Calculated properties

Calculations on the band of the bend of GeH bonded to Ge and two Si (2 modes per cell) at the reacting site after the step NH3(g) → NH2* + H* (at the two atoms of one dimer (bare Ge and bare Ge)) on otherwise H-covered Si(001)-2×1 (2.4 nm² cell) with rev-vdW-DF2 (remark: not checked against measurements; the product may have lower forms) yield an integrated IR absorption intensity per cell, polarised along the surface normal of 19 km/mol.